Computed values

- BiInS in C2/m, No. 12, sheet, 5 monolayers: rVV10 orientationally averaged effective hole mass (harmonic average) 0.151 mₑ
- InCuAgAu2(11-20) slab in R3m, No. 160, d_slab = 8.9 Å: hybrid DFT (HSE06) (remark: doubtful: it includes the strain energy of another functional's geometry) γ_surf 0.61 J/m2
- Ba7Sb4O in C2/m, No. 12: HLE16 calculated bandgap energy 1.78 eV
- Ni3P in Cmcm, (001) surface, 13.1 Å film: HISS density of states N(E) averaged over approximately E_F ± 0.2 eV 0.339 states/eV per atom
- MgAg2SnSe4 in C2: r2SCAN-L median photon energy of the optical transitions 4.311 eV
- BaZnTiSe4 in P4/nbm, (100) surface, 4.1 Å film: hybrid DFT (HSE06) γ_surf 0.21 J/m2
- BaTeSe2 in C2/c, No. 15: DFT (PBEsol) unit-cell edge length a 6.976 Å, length of lattice vector b 9.439 Å, lattice constant c 7.366 Å, calculated density 5.923 g cm⁻³, mean NN distance 2.775 Å, cell angle beta (conventional cell) 102.1 degrees
- CoRh3La8 in R-3m, No. 166, neutral lanthanum vacancy (next to 3 Rh), 24-atom host supercell, chemical potentials taken from the elemental phases: r2SCAN+rVV10 (remark: doubtful: it relaxed to a cell whose proportions differ from the given one's by over 8%) defect formation enthalpy ΔH_f 2.17 eV
- Pt2Co(001) slab in I4_1/amd, No. 141, d_slab = 5.7 Å: DFT (PBEsol) γ_surf 2.79 J/m2
- SnHgLa4AgMg in Pmmm, No. 47: PET-OMAD-S (machine-learned potential) (remark: doubtful: it relaxed to a cell whose proportions differ from the given one's by over 8%) ΔH_f -0.54 eV/atom
- AlIn4Sb5 in F222, No. 22, magnesium substitutional on indium (site 2 of 2), 1/12 substitution: hybrid DFT (HSE06) calculated widest band gap in the vicinity of the Fermi level 0.696 eV, calculated HOMO-LUMO gap 0.000 eV
- Zn2HgSSe2 in Cm, No. 8, antimony substitutional on selenium (next to 2 Hg and 2 Zn), 1/12 substitution: DFT (r2SCAN) (remark: doubtful) net spin magnetic moment per cell 0.333 Bohr magnetons, highest spin moment of any atom 0.074 Bohr magnetons
- Ta5W4Pd in P4/mmm, (101) surface, 12.7 Å film: r2SCAN+SOC work function φ 3.97 eV
- AlGa3Au4La2 in C222, No. 21, palladium substitutional on gold (site 2 of 3), 1/12 substitution: MACE-MPA-0 (machine-learned potential) substitution energy E_sub -0.33 eV
- GaY8Te4S3 in R-3m, No. 166, selenium substitutional on tellurium (site 1 of 2), 1/8 substitution: hybrid DFT (HSE06) density of states N(E) averaged over approximately E_F ± 0.4 eV 0.304 states/eV per atom
- FeCoPt2 in Cm: DFT (PBEsol) Poisson's ratio ν_H in the Hill approximation 0.345, longitudinal sound velocity v_l (polycrystalline) 4.710 km s⁻¹, transverse sound velocity v_t of the polycrystalline aggregate 2.293 km s⁻¹, θ_D from elastic constants 324.6 K
- CuCo8(001) slab in I4/mmm, No. 139, d_slab = 7.0 Å: DFT (r2SCAN) calculated bandgap energy 0.00 eV
- In4BaGe2(001) slab in P4_2/mnm, No. 136, d_slab = 11.2 Å: DFT (PBEsol) density of states N(E) averaged over approximately E_F ± 0.2 eV 0.482 states/eV per atom
- Zn5MgGeO8 in Immm, No. 71: hybrid DFT (HSE06) (remark: doubtful: it includes the strain energy of another functional's geometry) enthalpy of mixing ΔH_mix from the Fm-3m end members Mg6GeO8 and Zn6GeO8 -0.713 meV per atom
- FeWMn6 in Amm2, No. 38: PBEsol+DMFT largest long-lived d-shell local moment in the paramagnetic state 1.595 Bohr magnetons, max. d-shell μ_inst 2.484 Bohr magnetons
- Ni2BaGe(10-10) slab in P6_3/mmc, No. 194, d_slab = 3.6 Å: DFT (PBEsol) γ_surf 1.44 J/m2
- Pb2SeTe in Pmmn: PET-OMat-S (machine-learned potential) volume per atom 32.7 Å^3/atom
- Al4Pd2LaSi in P4/nmm, No. 129, neutral silicon vacancy, 32-site supercell: hybrid DFT (HSE06) density of states N(E) averaged over approximately E_F ± 0.4 eV 0.308 states/eV per atom
- AgClBr2 in C2/m: DFT-LDA (remark: doubtful: the gap is so narrow that the bands may be crossed or inverted) calculated bandgap energy 0.13 eV
- Sc3Sb2S(11-20) slab in P-3m1, No. 164, d_slab = 7.8 Å: SevenNet-l3i5 (machine-learned potential) γ_surf 0.87 J/m2
- ZrSc12Mg3 in P4/mmm, No. 123: DFT (r2SCAN) unit-cell edge length a 4.630 Å, lattice constant c 18.14 Å
- Nb3TaTi4C8 in C2/m, No. 12, neutral titanium vacancy (site 1 of 2), 48-site supercell: HSE12s density of states N(E) averaged over approximately E_F ± 0.4 eV 0.212 states/eV per atom
- Pd3HfTe7Se in P3m1, No. 156: SOGGA density of states N(E) averaged over approximately E_F ± 0.4 eV 0.451 states/eV per atom
- Cr2Ca2O5 in Cm, No. 8: vdW-DF2 (remark: not the ground state) highest spin moment of any atom 2.695 Bohr magnetons
- MoTi3 in Fm-3m, No. 225: WC (remark: doubtful: it includes the strain energy of another functional's geometry) alloy formation energy referenced to the Im-3m phases of molybdenum and titanium -77.66 meV per atom
- Sn3GeS4Se4, N substituting for S (site 3 of 4) in a sheet, 1 in 12: DFT (r2SCAN) unit-cell edge length a 3.638 Å, length of lattice vector b 12.74 Å, out-of-plane distance between the outermost atoms 3.475 Å, average nearest-neighbor distance at the 3-coordinate dopant site 2.113 Å, per-atom area change ΔA/A_0 -1.947 %
- Hg2Cd3S3Se2 in C2, No. 5: HSEsol calculated E_g (direct) 0.996 eV, orientationally averaged effective hole mass (harmonic average) 0.216 mₑ